Simulation summary

Compound	Symmetry	Case	Functional	Result
LiAcOsH6	P-6m2	-	DFT (r2SCAN)	energy of formation -0.5 eV per atom
CoFe(PO4)F	Cc, monoclinic	-	r²SCAN+U	energy above hull 2 meV/atom; density 4.20 g/cm³
YMg4In2	P42/mnm	-	DFT (r2SCAN)	states at the Fermi level 0.47 per eV per atom
VP2O6	C2/c, monoclinic	-	r²SCAN+U	hole mass (at 3° from a) 25 m_e
CeReH9	P6_3/mmc, hexagonal	-	hybrid DFT (HSE06)	theoretical band gap 0.0 eV
Rb2Sc2NpSe6	C2/m	-	r²SCAN+rVV10	electrons per atom (filled shells, Se 4p) 4.7; band centre from the valence band top (filled shells, Se 4p) -1.67 eV
Ag3PTe4	Pmn2_1, orthorhombic	-	r²SCAN+rVV10	mean Bader basin volume (Ag) 24.7 Å³; mean Bader basin volume (P) 21.0 Å³; mean Bader basin volume (Te) 35.6 Å³
Zr2CuB2	Cmmm, orthorhombic	-	DFT (r2SCAN)	absorption of a small sphere in water (400 to 700 nm) 14 μm²/μm³; absorption of a small sphere in water (700 to 1350 nm) 8.1 μm²/μm³
K3Ba2WO6	P-1, triclinic	-	r²SCAN+U shifted to the HSE06 gap	refractive index at 589 nm (along c) 1.88; refractive index at 589 nm (at 26° from a) 1.98; refractive index at 589 nm (at 48° from b) 2.07
RbHBrF	Cm, monoclinic	-	r²SCAN+rVV10 shifted to the HSE06 gap	refractive index at 589 nm (at 37° from c) 1.56; refractive index at 589 nm (along b) 1.57; refractive index at 589 nm (at 38° from a) 1.65
Pd2AgZn9	P4/mmm	-	DFT (r2SCAN)	mean Bader charge (Pd) -0.65 e; mean Bader charge (Ag) -0.37 e; mean Bader charge (Zn) 0.19 e
C7H6ClNO	P2_1/c, monoclinic	-	r²SCAN + spin-orbit coupling	valence spin splitting 0.00 meV; valence spin splitting coefficient α 0.00 eV Å; conduction spin splitting 0.00 meV; conduction spin splitting coefficient α 0.00 eV Å
YSnF7	P21/c	119Sn Mössbauer spectrum	DFT (r2SCAN)	isomer shift against CaSnO3 or SnO2 (Sn) -0.39 mm/s; quadrupole splitting (Sn) 0.14 mm/s; field gradient Vzz (Sn) -1.63 ×10²¹ V/m²; field gradient's asymmetry (Sn) 0.32
ZrTe2	C2/m, monoclinic	-	r²SCAN+rVV10	states at the Fermi level per eV per atom of its element (Zr 4d) 0.16; states at the Fermi level per eV per atom of its element (Te 5s) 0.001; states at the Fermi level per eV per atom of its element (Te 5p) 0.031
RbAuF4	I4/mcm, tetragonal	-	DFT (r2SCAN)	nearest neighbours (Au–F) 1.93 Å; nearest neighbours (Rb–F) 2.84 Å
CuInZrTeSe2	Cmcm, orthorhombic	-	r²SCAN+rVV10	reflectance (450 nm) 42 %; reflectance (550 nm) 43 %; reflectance (633 nm) 48 %; reflectance (650 nm) 48 %
BaSnTe3	C2/m, monoclinic	-	r²SCAN+rVV10	energy of formation -0.9 eV per atom
K4Ac3PuO8	R-3m, rhombohedral	-	DFT (r2SCAN)	volume 19 Å³ per atom
TiNbV	P4/nmm, tetragonal	-	DFT (r2SCAN)	nearest neighbours (V–V) 2.63 Å; nearest neighbours (Nb–Nb) 2.78 Å; nearest neighbours (Ti–V) 2.80 Å
KAcTeSe	R3m, rhombohedral	-	r²SCAN+rVV10	field gradient Vzz (K) -0.43 ×10²¹ V/m²; field gradient's asymmetry (K) 0.00; quadrupole coupling size (K) 0.624 MHz; highest NQR line (K) 0.312 MHz; field gradient Vzz (Ac) 8.02 ×10²¹ V/m²; field gradient's asymmetry (Ac) 0.00
Ga4Al2Bi	C2/m	-	DFT (r2SCAN)	states at the Fermi level per eV per atom of its element (Ga 4s) 0.094; states at the Fermi level per eV per atom of its element (Ga 4p) 0.27; states at the Fermi level per eV per atom of its element (Al 3p) 0.20; states at the Fermi level per eV per atom of its element (Bi 6s) 0.043; states at the Fermi level per eV per atom of its element (Bi 6p) 0.51
MgCu5Zn2	P4/mmm	-	DFT (r2SCAN)	interband ε2 (0.5 eV) 36; interband ε2 (0.75 eV) 11; interband ε2 (1 eV) 4.7; interband ε2 (1.25 eV) 2.6; interband ε2 (1.5 eV) 1.7; interband ε2 (2 eV) 1.4
ScZr2Cu3	Cmmm, orthorhombic	-	DFT (r2SCAN)	mean Bader basin volume (Sc) 11.2 Å³; mean Bader basin volume (Zr) 16.1 Å³; mean Bader basin volume (Cu) 19.9 Å³
Ag2AuNpCl8	P-1	-	r²SCAN+rVV10	electron density of states mass 11 m_e; effective density of conduction states at 300 K 9e+20 per cm³; distance to the next conduction band of its spin 0.47 eV; hole mass 11 m_e; hole density of states mass 7.5 m_e; effective density of valence states at 300 K 5.2e+20 per cm³